We ran PBEsol on Cd2ZnSe3 (space group P3m1) (biaxial ε∥ = -1.5%, (11-20) plane) and found that its a-axis length is 4.157 Å, its c is 20.45 Å, its density is 5.632 g/cm^3, its average nearest-neighbor distance is 2.524 Å, its minimum first-shell distance around Zn is 2.430 Å and its longest Zn bond length in the first coordination shell is 2.521 Å.

We ran r2SCAN on Cs3Sb (space group P63/mmc) (remark: doubtful) and found that its a-axis length is 8.703 Å.

When ScFeRh (space group Imma) (biaxial ε∥ = +3%, (001) plane) is calculated with PBE, the a-axis length is 4.967 Å, the cell length b is 5.548 Å, the c is 6.924 Å, the density is 7.091 g/cm^3, the average nearest-neighbor distance is 2.625 Å and the minimum first-shell distance around Fe is 2.484 Å.

We ran PBEsol on Li3WF6 (space group Fm-3m) and found that its a-axis length is 7.883 Å, its density is 4.320 g/cm^3 and its average nearest-neighbor distance is 2.102 Å.